* Ni5Ge in Cmmm, #65, (010) face, 5.2 Å film: HISS D(E) averaged from about 0.2 eV below to about 0.2 eV above E_F 0.210 states/eV per atom, spin polarization ratio near the Fermi energy 54.06 %, maximum site-projected spin moment 0.852 Bohr magnetons
* AlFeNaH6 in P312, #149: PBEsol+DMFT largest persistent d-electron local moment in the paramagnet 0.046 Bohr magnetons, largest instantaneous d-shell magnetic moment 1.292 Bohr magnetons
* ZrHfCl4Br4 in P2, #3: RS-DDH calculated band gap 5.03 eV
* V2O5 in Cc, #9, neutral helium interstitial defect, 28-atom cell, V-rich: r²SCAN defect formation energy 0.00 eV